DFT results

With r²SCAN, we obtain for Mo7TeO24 (space group P1) a mass per unit volume of 4.75 g/cm3, a formation energy with respect to competing phases of 16 meV per atom and an E_coh of 5.34 eV per atom.
With r²SCAN, we obtain for Gd3TiO5N(131) (space group Cmc21) (remark: may be polar) a γ_surf of 1.44 J m-2.
Calculations on Li4Mg2Mn2Sc3AlO12 (space group C2) with r2SCAN+U yield a maximum on-site magnetic moment of 4.21 μ_B and an energy change from FM to the most stable non-FM ordering of -1 meV per magnetic atom.
With r2SCAN+rVV10, we obtain for RaHfN2 (space group Cmce) a magnetization M of 0.00 Bohr magnetons per atom.
Calculations on IrSiS (space group P21/c) with r2SCAN, without spin-orbit coupling, over all directions yield a conduction-band effective mass of 0.98 mₑ.
Calculations on SrGeTe2 (space group R-3m) with HSE06 yield a calculated Eg (direct) of 2.16 eV.
Calculations on Ge2P2Se6 (space group R-3) with r2SCAN+rVV10 yield a modulus of rigidity of 12 GPa and a tensile modulus of 31 GPa.
Calculations on the (102) surface of MgIn2Se4 (space group I-4) with r2SCAN+rVV10 yield a γ_surf of 0.65 J m-2.
With HSE06, we obtain for Rb3InSb2 (space group Ibam) a calculated Eg (direct) of 1.24 eV and a calculated electronic band gap Eg with SOC included of 1.11 eV.
Calculations on NaZr2N3 (space group Immm) with r²SCAN yield an average volume per atom of 12.3 Å3/atom.
Calculations on γ′-divanadium pentoxide (space group Pnma) with r2SCAN+U yield a magnetization M of 0.00 Bohr magnetons per atom.
Calculations on Li2In (space group P6/mmm) with r²SCAN yield a ΔEf of -0.33 eV per atom.